First-principles data

At the transition-state theory on ωB97M-V//r2SCAN+rVV10 level, the reaction O-H* + HfCp2Cl2 → O-Hf(C5H5)Cl2* + CpH (HfCp2Cl2 = dichlorobis(cyclopentadienyl)hafnium) at a full inhibitor layer of bis(dimethylamino)dimethylsilane (bound by SiMe2(NMe2)2 + H* → SiC4H12N* + C2H7N; 2.1 per nm²), less one molecule per cell, on a-SiO2 (4.1 OH/nm²) (surface cell area 1.45 nm², p = 10 Pa) (remark: not checked against measurements; one patch of a glass that a learned potential made; the reference layer relaxed to a lower form; the slab has a lower form; with estimated vibrations) shows a log10 of net reaction events per site per second at 150 °C, disregarding competing reactions of -8.3, a log10 of net reaction events per site per second at 250 °C, disregarding competing reactions of -7.1 and a log10 of net reaction events per site per second at 350 °C, disregarding competing reactions of -6.1.
At the DFT-PBEsol level, Ge-substituted ZrO2 with the tetragonal P42/nmc structure and an Ge cation fraction of 6.25% (coherent with the (111) plane of the polar phase at -1% biaxial strain, in its own most stable orientation, one SQS supercell (Zr30Ge2O64)) (remark: the same calculation in r2SCAN+rVV10 missed its lab check; functionals disagree widely) shows a mean static relative permittivity at constant strain of 49.7, a strain-clamped static relative permittivity normal to the film, c axis at about 55° to the normal of 62.6, a smallest principal component of the clamped static dielectric tensor of 20.1, an intermediate principal static κ at fixed strain of 45.2 and a largest principal static εr at constant strain of 83.9.
According to ωB97M-V//ωB97X-D3(BJ), the removal of one fluorine atom from an isolated SF5Br molecule to leave SF4Br (remark: not checked against measurements; a species has a lower, rearranged form) has a bond dissociation energy D_0 of 4.30 eV.
At the rev-vdW-DF2//r2SCAN+rVV10 level, SiI4 on an isolated monolayer of MoS2 (adsorbed as the whole molecule, 0.72 per square nanometre) (remark: not checked against measurements) shows an E_ads (negative for stable adsorption) of -0.55 eV.
According to one-shot HSE06 on r2SCAN+rVV10 orbitals and geometries, a free-standing (100) film of 8 cation layers cut from tetragonal (P42/nmc) Hf0.5Zr0.5O2 (indexed on a 3.6 × 3.6 × 5.2 Å cell, Hf and Zr in alternate planes, in-plane lattice relaxed, with areas as cut, bare) (remark: not checked against measurements) has an E_rel of the parent crystal (reference: bulk monoclinic P21/c) of 125.5 meV per cation.
At the transition-state theory on ωB97M-V//PBE0-D3(BJ) level, the gas-phase reaction Sc(OEt)3 → Sc(OH)(OEt)2 + C2H4 (remark: not checked against measurements) shows a common logarithm of the unimolecular rate coefficient in the high-pressure limit (s⁻¹), 200 °C of -17.6, a common logarithm of the unimolecular rate coefficient in the high-pressure limit (s⁻¹), 300 °C of -12.1 and a common logarithm of the unimolecular rate coefficient in the high-pressure limit (s⁻¹), 400 °C of -8.3.
According to HSE06-D3//r2SCAN+rVV10, WF6 on unpassivated amorphous InGaZnO4 (adsorbed as the whole molecule, 0.86 per square nanometre) (remark: not checked against measurements; partly dissociated, with a bond stretched by over 18%; one small patch, and a learned potential made the glass; a bond of the surface opens) has an E_ads (negative for stable adsorption) of -2.41 eV.
At the DFT-PBEsol level, wurtzite Al0.67Sc0.33N with Ga on 16.7% of the cation sites ((0001) film at -2% biaxial strain, one quasi-random Al24Sc16Ga8N48 cell) (remark: the same calculation in r2SCAN+rVV10 missed its lab check) shows a thickness-mode electromechanical coupling coefficient kt² of 9.1 %.
At the DFT (r2SCAN) level, a Si dangling bond (backed by three Si, a centre of the Pb family) near the interface of SiO2 on biaxially strained Si0.75Ge0.25(110) (in-plane lattice constant of Si) (0.7 Å into the Si0.75Ge0.25 from interface 2, total charge +1, reaction: Si-H → bare Si + H in a nearby bond) (remark: one path at one site in one model; an end point may not be fully relaxed; the same calculation in HSE06 missed its lab check) shows an energy of the transition state relative to the neutral passivated site alone and a hole at the valence edge of Si0.75Ge0.25 of 2.62 eV and an energy of the final state relative to the neutral passivated site alone and a hole at the valence edge of Si0.75Ge0.25 of 2.01 eV.
At the r2SCAN+rVV10 level, a free-standing (100) film of 8 cation layers cut from anatase (I41/amd) TiO2 (2×1 cell, with 7 HF taken up on each face per 72 Å² cell) (remark: not checked against measurements) shows a bond length averaged over cation layer 1 as counted from each of the two surfaces of 1.919 Å, a bond length averaged over cation layer 2 as counted from each of the two surfaces of 1.941 Å, a bond length averaged over cation layer 3 as counted from each of the two surfaces of 1.945 Å and a bond length averaged over cation layer 4 as counted from each of the two surfaces of 1.945 Å.
According to rev-vdW-DF2, surface-bound SiCl3F on silicon-terminated TaSi2(10-12) (remark: this method missed its lab check) has an adsorption energy (negative values indicate binding) of -0.40 eV and a formation energy ΔEf with respect to gaseous HF, SiH4, HCl and H2 of -4.03 eV.
According to rev-vdW-DF2, the CH3 adlayer on the Si-terminated TiSi(210) surface (b < c < a) (periodic surface cell of 0.97 square nanometres) has a Φ at 1.0 adsorbates per nm² of 4.16 eV, a Δq_Bader per adsorbate (mean, negative for electron gain) at 1.0 nm⁻² of -0.70 e, a Φ at 2.1 adsorbates per nm² of 3.79 eV, a Δq_Bader per adsorbate (mean, negative for electron gain) at 2.1 nm⁻² of -0.72 e, a Φ at 4.1 adsorbates per nm² of 3.57 eV and a Δq_Bader per adsorbate (mean, negative for electron gain) at 4.1 nm⁻² of -0.67 e.
According to HISS, near-interface oxygen vacancy in a-HfO2/a-In3GaZn2O8 (3.9 Å inside amorphous In3GaZn2O8 from interface 2, site with 4 bonds to In, EF set at EV of amorphous In3GaZn2O8, exchange with O2 molecules) (remark: one site in one model; not checked against measurements) has an E^f (q = +1) of 2.36 eV and an E^f (q = 0) of 4.09 eV.
At the scalar-relativistic MP2 level, the Ne + Bi system (two neutral atoms in free space) (head-on approach along the lowest potential curve found, at the stated c.m. energy) (remark: not checked against measurements; lacks spin-orbit coupling, which matters here) shows a minimum interatomic separation R_min in a collision at 1 eV of 2.353 Å, a minimum interatomic separation R_min in a collision at 3 eV of 1.988 Å, a minimum interatomic separation R_min in a collision at 10 eV of 1.583 Å, a minimum interatomic separation R_min in a collision at 30 eV of 1.301 Å and a minimum interatomic separation R_min in a collision at 100 eV of 1.026 Å.
According to r2SCAN+rVV10, Al-V co-doped m-ZrO2 (P21/c), 9.38 cat% Al and 9.38 cat% V (stress-free, Zr26Al3V3O64 SQS supercell, one configuration) (remark: not checked against measurements) has a K_VRH of 190 GPa and an isotropic aggregate shear modulus, (GV + GR)/2 of 80 GPa.
At the r2SCAN+rVV10 level, a surface Ti atom (bonded to H and 5 N; 0.1 Å above the adsorbate-free surface's top heavy atom) beside reacted HCl (split into Cl (on Ti) and H (on Ti)) on clean TiN(100) slab (θ = 0.86 nm⁻²) (remark: other products may be lower) shows a d(Ti–H) of 1.75 Å, a min. Ti-N bond distance of 2.12 Å and a max. Ti-N bond distance of 2.23 Å.
According to RPBE, TaPd2 (Immm, orthorhombic) (remark: not checked against measurements) has a SF, summed over both spins of 31.0 Å⁻², a vF (Fermi-surface average) of 5.50 ×10⁵ m/s and a density of states at the Fermi level of 0.634 states/(eV atom).
According to transition-state theory with Eckart tunneling on ωB97M-V//ωB97X-D3(BJ), the abstraction Al(CH3)3(g) + H(g) → Al(CH2)(CH3)2(g) + H2(g) has a log10 rate constant (cm3 molecule-1 s-1, 100 °C, high-P limit) of -14.0, a log10 rate constant (cm3 molecule-1 s-1, 200 °C, high-P limit) of -13.2, a log10 rate constant (cm3 molecule-1 s-1, 300 °C, high-P limit) of -12.6 and a log10 rate constant (cm3 molecule-1 s-1, 400 °C, high-P limit) of -12.2.
According to HSE06 on r2SCAN+rVV10 geometries, Ce-substituted Pca2₁ ZrO2, 6.25% of cation sites ((111) film under +2% biaxial strain, one quasirandom Zr30Ce2O64 supercell, lowest of the unconstrained polarization-reversal paths found, 32 f.u. reversed) has a theoretical energy band gap (at the transition state) of 4.09 eV.
At the ωB97M-V/SMD//B3LYP-D4 level, the second transition state in the aqueous cleavage of the Si-C bond of Si(OH)3-CH2SiH3 (a cluster model of SiC or SiCO) by F⁻ (3 further explicit waters, etchant at 1 mol/L, associative path; at this point: Si-C breaks and H transfer) shows a Si–C(leaving group) Wiberg bond index of 0.15, a charge of the central Si in Knizia's intrinsic atomic orbital scheme of 1.94 e and a net atomic charge of the leaving C from IAO population analysis of -1.23 e.
According to DFT (r2SCAN), an O atom (bonded to 2 In and 2 Zn; 3.37 Å from the defect) at an O vacancy (charge 0; the missing O was bonded to 2 In and 1 Zn; nearest metals In at 1.7 Å, Zn at 1.7 Å, In at 1.8 Å, Zn at 3.4 Å and Zn at 3.5 Å) in a-InZnO (In:Zn = 1:1) (remark: such values missed their lab check; a learned potential made the glass) has a ¹⁷O C_Q of 1.74 MHz and an EFG asymmetry parameter η of 0.63.
At the r2SCAN+rVV10 level, a T-phase (P42/nmc) HfO2 (101) film with 6 layers of metal ions and vacuum on both sides (indexed on a 3.6 × 3.6 × 5.2 Å cell, bare, doped with 1 La for Hf and 1 F for O per 45 Å² cell, dopants in the outermost cation layer) (remark: not checked against measurements; the doped film is only metastable) shows a solution energy (taking up hexagonal La2O3 and HF and giving off monoclinic HfO2 and H2O) of -2.952 eV per La and a dopant-induced shift in the vacuum-level step ΔE_vac (dopant side minus far side) of -0.50 eV.
According to r2SCAN+rVV10, Sc single atom + V_Se(top) in free-standing 1H-WSe2 monolayer (remark: this method missed its lab check) has a binding energy at the most stable site, relative to the free atom (positive = bound) of 4.89 eV, an energy at the top of the pass-through barrier, relative to the atom far from the sheet of -0.55 eV, an energy at the most stable site relative to bulk Sc of -0.70 eV, a transition-state energy for passing through the sheet, relative to bulk Sc of 3.64 eV, an energy relative to an adatom on the pristine sheet at its deepest site of -3.32 eV and an energy difference between the penetration transition state and an adatom on the pristine sheet, positive if the transition state is higher of 1.02 eV.
At the ωB97M-V//ωB97X-D3(BJ) level, gaseous Pt(OH)⁺ (triplet, cation of: hydroxoplatinum) (remark: the singlet is spin-contaminated, so the true gap is probably about twice this) shows a S–T gap E_singlet − E_triplet (without ZPVE) of 0.18 eV.
At the r2SCAN ΔSCF on r2SCAN+rVV10 geometries level, a surface O atom (bonded to Hf, and to Hf of the adsorbate; accepting an H bond from O; level with the adsorbate-free surface's top heavy atom) beside the adsorbed product of the step O-H* + Hf(NEt2)4 → O-Hf(NEt2)3* + HNEt2 on hydroxylated monoclinic HfO2(-111) surface (2.3 terminal OH/nm², 2.3 bridging OH/nm²) (θ = 0.76 nm⁻²) (remark: its lab check passed, but had no case like this; the product may have lower forms) shows an O 1s binding energy (referenced to the vacuum level of the adsorbate-free surface, calibrated to one measured line) of 534.82 eV, an oxygen 1s core-electron binding energy shift (ΔCEBE) from the same level in the substrate of -0.39 eV, an O 1s initial-state shift vs. the substrate line of -0.38 eV and a final-state term of ΔEB(O 1s) relative to the substrate peak of -0.01 eV.
At the optB88-vdW//r2SCAN+rVV10 level, H2O adsorbed on a full inhibitor layer of butylphosphonic acid (bound by BuPO3H2 + OH* → PC4H10O3* + H2O; 5.4 per nm²) on amorphous Al2O3 with 7.2 OH per nm² (1.11 nm² cell) (remark: r2SCAN+rVV10 missed its lab check on layers' densities and losses; one patch of a glass that a learned potential made; the reference surface relaxed to a lower form; the slab has a lower form) shows an E_ads of the molecule (negative = bound) of -0.45 eV.
At the detailed balance with unit sticking on optB88-vdW//rev-vdW-DF2 level, C6H6_ads on ruthenium (0001) (remark: the same calculation in rev-vdW-DF2 missed its lab check on binding energies) shows a log10 of the desorption rate constant in s⁻¹ at 200 °C of -7.0, a log10 of the desorption rate constant in s⁻¹ at 300 °C of -2.9 and a log10 of the desorption rate constant in s⁻¹ at 400 °C of -0.1.
According to r2SCAN+rVV10, a single xenon atom on a suspended graphene membrane with one six-membered ring removed and the 6 pore-rim atoms replaced by oxygen (at the maximum of the minimum-energy path through the sheet) (remark: within the noise) has an imaginary wavenumber of the unstable mode along the path with the membrane kept stationary of 68 1/cm.
According to r2SCAN+rVV10, hydroxylated rutile SnO2(110), with 4.7 terminal OH and 4.7 bridging OH per nm², after replacing 4.7 OH per nm² by Cl (in-plane supercell area: 1.29 nm2) (remark: sensitive to the slab's thickness) has a modification-induced vacuum level shift, measured against the potential deep inside the slab of 0.83 eV.
According to scalar-relativistic r2SCAN, an isolated pair of neutral Ne and Si atoms (lowest electronic state found, the interaction energy over the bare nuclei's repulsion) (remark: not checked against measurements) has a V(r)/[Z₁Z₂e²/(4πε₀r)] at a separation of 0.35 Å of 0.164, a V(r)/[Z₁Z₂e²/(4πε₀r)] at a separation of 0.4 Å of 0.134, a V(r)/[Z₁Z₂e²/(4πε₀r)] at a separation of 0.45 Å of 0.112, a V(r)/[Z₁Z₂e²/(4πε₀r)] at a separation of 0.5 Å of 0.0956, a V(r)/[Z₁Z₂e²/(4πε₀r)] at a separation of 0.6 Å of 0.0741 and a V(r)/[Z₁Z₂e²/(4πε₀r)] at a separation of 0.7 Å of 0.0517.
At the scalar-relativistic LDA level, an isolated pair of neutral Na and V atoms (lowest electronic state found, relative to the separate atoms) (remark: not checked against measurements) shows an interaction energy at a separation of 0.45 Å of 759.1 eV, an interaction energy at a separation of 0.5 Å of 548.0 eV, an interaction energy at a separation of 0.6 Å of 305.9 eV, an interaction energy at a separation of 0.7 Å of 186.9 eV, an interaction energy at a separation of 0.8 Å of 122.9 eV and an interaction energy at a separation of 0.9 Å of 83.23 eV.
According to PBEsol on rescaled r2SCAN geometries, NbP (I41md) has a bulk density of states at the Fermi energy of 0.0484 states/(eV atom).